crystal & method & remark & dissociation energy D_0 [eV] \\
\hline
the gas-phase dissociation PdCp(NH2)⁻ (rearranged) → PdCp⁻ (rearranged) + NH2 & ωB97M-V//ωB97X-D3(BJ) & not checked against measurements & 2.51 \\
LaCl$_{2}$(NCO)⁻(g) → LaCl(NCO)⁻(g) + Cl(g) & ωB97M-V//ωB97X-D3(BJ) & not checked against measurements & 5.45 \\